Simulation summary

Task: estimate the r²SCAN on r²SCAN+rVV10 geometries result for a surface Cu atom (bonded to 9 Cu, and to Cl of the adsorbate; level with the adsorbate-free surface's top heavy atom; one of 9 alike) beside reacted BiCl3 (split into Bi (on Cu) and 3 × Cl (on Cu)) on uncovered (111) face of copper (adsorbate coverage of 1.14 per nm²) (remark: other products may be lower).
Answer: Bader charge of Cu (ground state) 0.14 e, Bader charge of Cu (with the core hole, counting its charge) 0.64 e and range of the initial-state Cu 2p3/2 shifts over the like atoms (highest less lowest) 0.12 eV